Calculated properties

[OFR2] Ti4Pt4GeSi3 (space group I-42m) (remark: doubtful: it includes the strain energy of another functional's geometry): heat of formation = -1.0 eV/atom
[r2SCAN+D3(BJ)] ScAlF6 (space group Fm-3m) (remark: doubtful): electron band mass = 6.64 m_0
[HSE06] AgCd2GaTe4 (space group I-42m) (remark: without LO-TO splitting): highest-frequency Γ mode without LO–TO splitting = 197 cm^-1
[MACE-MPA-0 (machine-learned potential)] AlAgCu2 (space group P4mm): K0 = 108 GPa
[r²SCAN] Ba2SrAl2AsP3 (space group Cm): heat of formation = -1.2 eV/atom
[optB86b-vdW] Ra3Sr3Se2O4 (space group P-1): calculated direct band gap = 1.753 eV
[rVV10] Y4AuZn2Al (space group R-3m) (remark: doubtful: it includes the strain energy of another functional's geometry): heat of formation = -0.5 eV/atom
[GAM] LaN2 (space group C2/c): heat of formation = -0.6 eV/atom